Calculations on In$_2$Zn$_2$S$_5$ (No. 160) (orbitals: In S Zn) with r2SCAN+rVV10 yield an In s fraction of N(E$_F$) for the isolated layer of 24 %, an In-p fraction of N(E$_F$) for the isolated layer of 5 %, a S s fraction of N(E$_F$) for the isolated layer of 5 %, a S-p fraction of N(E$_F$) for the isolated layer of 57 %, a Zn s fraction of N(E$_F$) for the isolated layer of 1 % and a proportion of zinc d states in the Fermi-level density of states of the isolated monolayer of 4 %. Calculations on In$_3$Te$_4$ (No. 166) (orbitals: In Te) with r2SCAN+rVV10 yield an In s fraction of N(E$_F$) for the isolated layer of 32 %, an In-p fraction of N(E$_F$) for the isolated layer of 22 %, a Te s fraction of N(E$_F$) for the isolated layer of 2 % and a Te-p fraction of N(E$_F$) for the isolated layer of 41 %.